compound; symmetry; system; theory; remark; result
AsSbCl₃I₃; P3, trigonal; -; RPBE+D3; doubtful; hole mass (harmonic mean over directions) 1.996 m_e
LaYO3; P-3m1; +3.6% biaxial strain in the (0001) plane; DFT (LDA); -; calculated smallest direct gap 3.489 eV
BeCl2; Fm-3m; -; rev-vdW-DF2; -; energy relative to the Ibam structure 1044 meV/atom
BiSbI6; R3; -; PET-MAD-S 1.6+D3(BJ) (machine-learned potential); -; volume 41.6 Å³/atom